Calculated properties

Ta(CH$_{3}$O)$_{4}$* → Ta(CH$_{3}$O)$_{3}$* + CH$_{3}$O* on Al-terminated Al$_{3}$Ta(110) / rev-vdW-DF2 / length of the breaking Ta-O bond in the transition state 3.21 Å / magnitude of the imaginary frequency at the transition state in the rigid-slab approximation 129 1/cm / net Bader charge of the adsorbate at the transition state -1.86 e / ZPE(TS) − ZPE(reactant state) -0.04 eV